First-principles data

AlIn$_{3}$P$_{2}$As$_{2}$ in No. 160, point defect Ge$_\text{P}$ (next to 1 Al and 3 In), doped with 25% germanium by DFT (PBE) (remark: doubtful) => net spin moment of the cell 0.185 μB, largest spin moment on one atom 0.050 μB
CuAuTi$_{2}$ in No. 99 by PET-OMAD-S (machine-learned potential) => volume 15.1 Å³ per atom
Ga$_{2}$SeS in No. 187, point defect S$_\text{Ga}^{0}$ (next to 1 Ga and 3 Se), supercell of 32 atoms by r2SCAN+D3(BJ) => mean outward shift of the defect site's first shell of neighbours 0.197 Å, largest shift of a host atom 0.775 Å
InSc$_{4}$N$_{5}$ in No. 87 by DFT (PBEsol) => volume 11.4 Å³ per atom
SnGe in No. 194 by PET-OMat-S (machine-learned potential) => volume 25.4 Å³ per atom
scheelite-type ZnCaF$_{4}$, (001) surface plane, d$_{slab}$ = 8.4 Å by DFT (PBE) => ionization potential 8.29 eV
chalcopyrite GaCuSe$_{2}$, (110) surface plane, d$_{slab}$ = 4.0 Å by DFT (PBE) => mean distance to the nearest neighbour 2.373 Å, distance between the film's outermost nuclei 2.845 Å, shortest distance between two atoms 2.350 Å
SnHf$_{2}$Te$_{6}$ in No. 164, point defect In$_\text{Sn}$, on 1 of 4 sublattice sites by optB88-vdW (remark: doubtful: it includes the strain energy of another functional's geometry) => substitution energy -0.23 eV
MgCd2Zn3S3Se3 in P31m by PBE+D3(BJ)+U => hole mass (harmonic mean over directions) 0.400 m_e, energy of mixing from MgZnSSe and CdZnSSe in the P3m1 structure -1.679 meV/atom
LiGaO2 in Pna21, (100) surface, 8.1 Å film by hybrid DFT (HSE06) => calculated smallest direct gap 3.608 eV [measured: bulk LiGaO2 (orthorhombic, Pna21): band gap = 5.6 eV]
Pb$_{4}$S$_{3}$Se in No. 166, (10$\bar{1}$0) surface plane, d$_{slab}$ = 6.2 Å by hybrid DFT (HSE06) => electron affinity 4.18 eV
AuAg in No. 123, (101) surface plane, d$_{slab}$ = 11.7 Å by DFT (PBEsol) => surface energy 1.04 J/m²
Mo$_{3}$TaN$_{4}$ in No. 164, (10$\bar{1}$0) surface plane, d$_{slab}$ = 9.9 Å by DFT (PBEsol) => work function 4.70 eV
NiPt$_{2}$Fe in No. 47, (110) surface plane, d$_{slab}$ = 8.6 Å by DFT (PBEsol) => density of states within about 0.2 eV of the Fermi level 1.112 states/eV per atom, spin polarisation near the Fermi level -46.26 %, largest spin moment on one atom 3.094 μB
Co2Ta5NbS12 in P321 by DFT (PBEsol) => formation energy -1.11 eV per atom
Sr2H2ClBr in P4mm, Se substituting for Cl, 1 in 4 by RPBE (remark: doubtful: it includes the strain energy of another functional's geometry) => substitution energy 2.74 eV
TiHf$_{3}$C$_{2}$N$_{2}$ in No. 99, (110) surface plane, d$_{slab}$ = 9.1 Å by PET-OMAD-S (machine-learned potential) => surface energy 1.55 J/m²
Sn$_{4}$Pd in No. 68, (001) surface plane, d$_{slab}$ = 9.6 Å by DFT (r2SCAN) => work function 4.52 eV
4H-Ag by DFT (PBE) => density of states within about 0.2 eV of the Fermi level 0.278 states/eV per atom, mean Fermi velocity 13.64 10⁵ m/s
CoRuSi$_{2}$ in No. 123, point defect Ga$_\text{Si}$, on 1 of 16 sublattice sites by DFT (PBEsol) => lattice constant a 2.882 Å, lattice constant c 5.530 Å, mean distance from the doped site to its 14 nearest neighbours 2.670 Å, change in volume per atom 0.545 %
TiSn3Se8 in P2/m, sheet, 2 layers by PBE+D3(BJ) => cleavage energy 0.38 J/m²
CsSbF$_{6}$ in No. 148, (11$\bar{2}$0) surface plane, d$_{slab}$ = 7.6 Å by CHGNet 0.3.0 (machine-learned potential) (remark: doubtful) => surface energy 0.07 J/m²
MoNbS$_{2}$Se$_{2}$ in No. 187, point defect Bi$_\text{Mo}$, on 1 of 4 sublattice sites by r2SCAN+rVV10 (remark: doubtful: it includes the strain energy of another functional's geometry) => substitution energy 5.06 eV
AlCuLi$_{2}$As$_{2}$ in No. 160 by DFT (PBEsol) => density of states within about 0.2 eV of the Fermi level 0.068 states/eV per atom